ωB97X-D3(BJ) run on gaseous SiMe2(NMe2)⁺, singlet, cation of: (dimethylamido)dimethylsilicon finished: Hirshfeld charge q(Si) = 0.65 e, net Hirshfeld charge of each methyl (CH3) ligand = 0.08 e, NMe₂ fragment Hirshfeld charge = 0.19 e
ωB97X-D3(BJ) run on gaseous SiCl3(NH3), name: amminetrichlorosilicon finished: Hirshfeld charge q(Si) = 0.24 e, min. signed Hirshfeld charge on one Cl atom = -0.16 e, maximum Hirshfeld atomic charge q_max(Cl) = -0.15 e, Hirshfeld charge of the ammine ligand = 0.22 e, Hirshfeld spin population on the Si atom = 0.60, lowest integrated spin density on a single Cl atom (Hirshfeld partitioning) = 0.06
ωB97X-D3(BJ) run on gaseous SiF(OH)⁺, doublet, cation of: fluoro(hydroxo)silicon finished: Hirshfeld charge q(Si) = 0.99 e, Hirshfeld charge q(F) = -0.07 e, Hirshfeld charge on the OH ligand = 0.09 e, Hirshfeld spin population on the Si atom = 0.77, Hirshfeld spin population on the F atom = 0.09, Hirshfeld Nα − Nβ for the hydroxo ligand = 0.14
ωB97X-D3(BJ) run on gaseous Si(nPr)(OMe)⁻, doublet, anion of: methoxo(propyl)silicon finished: Hirshfeld charge q(Si) = -0.29 e, Hirshfeld charge on the propyl ligand = -0.36 e, sum of Hirshfeld atomic charges over the OCH3 ligand = -0.35 e, Hirshfeld spin population on the Si atom = 0.75, Hirshfeld spin population on the propyl ligand = 0.14, Hirshfeld spin on the OMe ligand = 0.11
ωB97X-D3(BJ) run on gaseous SiH2ClI⁻, doublet, anion of: chloroiodosilane finished: Hirshfeld charge q(Si) = 0.04 e, q_Hirshfeld per H atom = -0.11 e, Hirshfeld charge q(Cl) = -0.35 e, Hirshfeld charge q(I) = -0.47 e, Hirshfeld spin population on the Si atom = 0.58, Hirshfeld spin population ρ_spin of each H = 0.03
ωB97X-D3(BJ) run on gaseous SiMe3(nBu)⁺, doublet, cation of: butyltrimethylsilane finished: Hirshfeld charge q(Si) = 0.50 e, net Hirshfeld charge of each methyl (CH3) ligand = 0.03 e, Hirshfeld charge on the butyl ligand = 0.42 e, Hirshfeld spin population on the Si atom = 0.18, unpaired spin population on each methyl ligand from Hirshfeld analysis = 0.04, Hirshfeld spin population on the butyl ligand = 0.71
ωB97X-D3(BJ) run on gaseous SiEt(OMe)⁺, doublet, cation of: ethyl(methoxo)silicon finished: Hirshfeld charge q(Si) = 0.70 e, Hirshfeld charge on the ethyl group = 0.21 e, sum of Hirshfeld atomic charges over the OCH3 ligand = 0.09 e, Hirshfeld spin population on the Si atom = 0.66, Hirshfeld spin population on the ethyl ligand = 0.23, Hirshfeld spin on the OMe ligand = 0.11
ωB97X-D3(BJ) run on gaseous SiCl3I⁺, doublet, cation of: trichloroiodosilane finished: Hirshfeld charge q(Si) = 0.37 e, min. signed Hirshfeld charge on one Cl atom = 0.03 e, maximum Hirshfeld atomic charge q_max(Cl) = 0.04 e, Hirshfeld charge q(I) = 0.54 e, Hirshfeld spin population on the Si atom = 0.01, lowest integrated spin density on a single Cl atom (Hirshfeld partitioning) = 0.00
ωB97X-D3(BJ) run on gaseous SiCpCl⁺, doublet, cation of: chloro(cyclopentadienyl)silicon finished: Hirshfeld charge q(Si) = 0.47 e, Cp ligand charge (Hirshfeld) = 0.53 e, Hirshfeld charge q(Cl) = 0.00 e, Hirshfeld spin population on the Si atom = 0.55, Hirshfeld spin population of the cyclopentadienyl (Cp) group = 0.24, Hirshfeld spin population on the Cl atom = 0.21
ωB97X-D3(BJ) run on gaseous SiBr, name: bromosilylidyne radical finished: Hirshfeld charge q(Si) = 0.12 e, Hirshfeld charge q(Br) = -0.12 e, Hirshfeld spin population on the Si atom = 0.88, Hirshfeld spin population on the Br atom = 0.12
ωB97X-D3(BJ) run on gaseous SiMe2(OH)⁻, singlet, anion of: hydroxodimethylsilicon finished: Hirshfeld charge q(Si) = -0.16 e, net Hirshfeld charge of each methyl (CH3) ligand = -0.28 e, Hirshfeld charge on the OH ligand = -0.28 e
ωB97X-D3(BJ) run on gaseous SiMe2(NH2), name: amidodimethylsilicon finished: Hirshfeld charge q(Si) = 0.27 e, net Hirshfeld charge of each methyl (CH3) ligand = -0.09 e, Hirshfeld charge of the amido ligand = -0.09 e, Hirshfeld spin population on the Si atom = 0.69, unpaired spin population on each methyl ligand from Hirshfeld analysis = 0.09, spin population of the amido fragment from Hirshfeld analysis = 0.12
ωB97X-D3(BJ) run on gaseous SiHClI2⁻, doublet, anion of: chlorodiiodosilane finished: Hirshfeld charge q(Si) = 0.07 e, Hirshfeld charge q(H) = -0.10 e, Hirshfeld charge q(Cl) = -0.23 e, q_Hirshfeld per I atom = -0.37 e, Hirshfeld spin population on the Si atom = 0.44, Hirshfeld spin population on the H atom = 0.02
ωB97X-D3(BJ) run on gaseous SiClBr2⁺, singlet, cation of: dibromochlorosilyl radical finished: Hirshfeld charge q(Si) = 0.53 e, Hirshfeld charge q(Cl) = 0.11 e, q_Hirshfeld per Br atom = 0.18 e
ωB97X-D3(BJ) run on gaseous Si(vinyl)F3⁺, doublet, cation of: trifluoro(vinyl)silane finished: Hirshfeld charge q(Si) = 0.72 e, net Hirshfeld charge of the vinyl fragment = 0.67 e, q_Hirshfeld per F atom = -0.13 e, Hirshfeld spin population on the Si atom = 0.06, Hirshfeld spin density on the vinyl ligand = 0.92, Hirshfeld spin population ρ_spin of each F = 0.02
ωB97X-D3(BJ) run on gaseous SiCl2(py), name: dichloro(pyridine)silicon finished: Hirshfeld charge q(Si) = 0.09 e, q_Hirshfeld per Cl atom = -0.22 e, Hirshfeld charge on the pyridine ligand = 0.35 e
ωB97X-D3(BJ) run on gaseous SiF4⁺, doublet, cation of: silicon tetrafluoride finished: Hirshfeld charge q(Si) = 0.91 e, min. signed Hirshfeld charge on one F atom = -0.08 e, maximum Hirshfeld atomic charge q_max(F) = 0.12 e, Hirshfeld spin population on the Si atom = 0.00, lowest integrated spin density on a single F atom (Hirshfeld partitioning) = 0.00, highest fluorine atomic spin population (Hirshfeld) = 0.50
ωB97X-D3(BJ) run on gaseous SiCl2(NEt2)⁺, singlet, cation of: dichloro(diethylamido)silicon finished: Hirshfeld charge q(Si) = 0.59 e, q_Hirshfeld per Cl atom = 0.07 e, NEt2 ligand charge (Hirshfeld) = 0.26 e
ωB97X-D3(BJ) run on gaseous SiBr3, name: tribromosilyl radical finished: Hirshfeld charge q(Si) = 0.22 e, q_Hirshfeld per Br atom = -0.07 e, Hirshfeld spin population on the Si atom = 0.62, Hirshfeld spin population ρ_spin of each Br = 0.13
ωB97X-D3(BJ) run on gaseous Si(OH)4⁺, doublet, cation of: tetrahydroxysilane finished: Hirshfeld charge q(Si) = 0.71 e, minimum q_Hirshfeld among the OH ligands = -0.03 e, highest Hirshfeld charge on an OH ligand = 0.17 e, Hirshfeld spin population on the Si atom = 0.01, minimum Hirshfeld spin population ρs of an individual OH ligand = 0.00, max. Hirshfeld spin on one OH ligand = 0.49
ωB97X-D3(BJ) run on gaseous Si(iPr)4⁺, doublet, cation of: tetraisopropylsilane finished: Hirshfeld charge q(Si) = 0.45 e, least positive Hirshfeld charge on one isopropyl ligand = 0.06 e, most positive Hirshfeld charge on one isopropyl ligand = 0.38 e, Hirshfeld spin population on the Si atom = 0.17, lowest Hirshfeld spin population on one isopropyl ligand = 0.06, highest Hirshfeld spin population on one isopropyl ligand = 0.70
ωB97X-D3(BJ) run on gaseous CH2SiMe3⁺, singlet, rearranged, cation of: trimethylsilylmethyl radical finished: Hirshfeld charge q(Si) = 0.61 e
ωB97X-D3(BJ) run on gaseous Si(OH)2(OEt)2, name: diethoxydihydroxysilane finished: Hirshfeld charge q(Si) = 0.55 e, net Hirshfeld charge per coordinated OH group = -0.14 e, Hirshfeld charge on each ethoxo ligand = -0.13 e
ωB97X-D3(BJ) run on gaseous SiH3(OH), name: silanol finished: Hirshfeld charge q(Si) = 0.38 e, net Hirshfeld charge on each monatomic H ligand of the central Si = -0.07 e, Hirshfeld charge on the OH ligand = -0.14 e